Computed values

crystal & case & method & remark & adsorption energy of the intact molecule, negative when bound [eV] \\
\hline
bare W(110) & MoCl5 adsorbed on a full inhibitor layer of pyrrole (bound by pyrrole → C4H4N* + ½ H2; 4.7 per nm²), 1.48 nm² cell & rev-vdW-DF2//r2SCAN+rVV10 & not checked against measurements; the adsorbed precursor is ionized, so this holds only at about one per cell & -1.91 \\
amorphous SiO2 with 4.1 OH per 100 Å² of surface & (cyclopentadienyl)tris(dimethylamido)hafnium adsorbed, 1.45 nm² cell & HSE06-D3(BJ)//r2SCAN+rVV10 & not checked against measurements; one patch of a glass that a learned potential made; the slab has a lower form & -1.37 \\
pristine Ru(0001) & (ethylcyclopentadienyl)(pyrrolyl)ruthenium adsorbed on a full inhibitor layer of acetylacetone (enol) (bound by Hacac → C5H7O2* + ½ H2; 2.5 per nm²), less one molecule per cell,, 1.57 nm² cell & rev-vdW-DF2//r2SCAN+rVV10 & not checked against measurements & -1.14 \\
amorphous TiO2 with 4.1 OH per 100 Å² of surface & bis(cyclopentadienyl)dihydridomolybdenum adsorbed, 1.46 nm² cell & rev-vdW-DF2//r2SCAN+rVV10 & not checked against measurements; one patch of a glass that a learned potential made & -1.21 \\
pristine Mo(110) & (1-ethyl-1,4-cyclohexadiene)(ethylbenzene)ruthenium adsorbed, 1.12 nm² cell & r2SCAN+rVV10 & crowded by its periodic images; the adsorbed molecule has a nearly broken bond & -4.57 \\
amorphous HfO2 with 6.7 × 10¹⁴ F atoms/cm² & butanethiol adsorbed, 1.19 nm² cell & HSE06-D3(BJ)//r2SCAN+rVV10 & not checked against measurements; includes a rearrangement of the surface; one patch of a glass that a learned potential made; the slab has a lower form & -1.51 \\
a-Si3N4 with 4.3 NH2/nm² and 4.3 NH/nm² & HfCl4 adsorbed on a full inhibitor layer of butanal (bound by butanal → C4H8O*; 0.9 per nm²), 1.16 nm² cell & ωB97M-V//r2SCAN+rVV10 & not checked against measurements; one patch of a glass that a learned potential made; the slab has a lower form & -2.06 \\
TiN(100) (clean surface) & (2,4-dimethylpentadienyl)(ethylcyclopentadienyl)ruthenium adsorbed on a full inhibitor layer of acetic acid (bound by AcOH → C2H3O2* + ½ H2; 5.6 per nm²), 1.78 nm² cell & optB88-vdW//r2SCAN+rVV10 & not checked against measurements; its electronic state is in doubt & -0.75 \\
bare Cu(111) & SiH4 adsorbed, 0.88 nm² cell & RPBE//r2SCAN+rVV10 & not checked against measurements & 0.44 \\
amorphous Al2O3 with 7.2 OH per nm² & imidazole adsorbed, 1.11 nm² cell & optB88-vdW//r2SCAN+rVV10 & not checked against measurements; one patch of a glass that a learned potential made; the slab has a lower form & -1.58 \\
hydroxylated (-111) surface of monoclinic ZrO2, with 4.5 bridging OH groups per nm² & HfCl4 adsorbed on a full inhibitor layer of ethanol (bound by EtOH + OH* → C2H5O* + H2O; 4.5 per nm²), 1.33 nm² cell & optB88-vdW//r2SCAN+rVV10 & not checked against measurements & -0.55 \\
pristine Co(0001) & MoO2Cl2 adsorbed on a full inhibitor layer of (dimethylamino)trimethylsilane (bound by SiMe3(NMe2) → SiC5H14N* + ½ H2; 2.0 per nm²), less one molecule per cell,, 1.47 nm² cell & rev-vdW-DF2//r2SCAN+rVV10 & not checked against measurements & -2.48 \\
amorphous Ta2O5 with 4.7 OH per 100 Å² of surface & tetrakis(dimethylamido)hafnium adsorbed on a full inhibitor layer of butanethiol (bound by BuSH + OH* → C4H9S* + H2O; 3.1 per nm²), less one molecule per cell,, 1.27 nm² cell & ωB97M-V//r2SCAN+rVV10 & not checked against measurements; one patch of a glass that a learned potential made; the slab has a lower form & -1.90 \\
pristine Pt(111) & acetylacetone (enol) adsorbed, 1.07 nm² cell & RPBE//r2SCAN+rVV10 & not checked against measurements; its electronic state is in doubt & 0.56 \\
amorphous WO3 with an OH density of 4.1 nm⁻², as a model of native W oxide & MoO2Cl2 adsorbed on a full inhibitor layer of (dimethylamino)trimethylsilane (bound by SiMe3(NMe2) + H* → SiC3H9* + C2H7N; 2.7 per nm²), less one molecule per cell,, 1.46 nm² cell & HSE06-D3(BJ)//r2SCAN+rVV10 & not checked against measurements; one patch of a glass that a learned potential made & -0.89 \\
Ge(100)-(2×1), with one H on each dimer atom & SiH3Cl adsorbed, 1.28 nm² cell & r2SCAN+rVV10 & not checked against measurements & -0.27 \\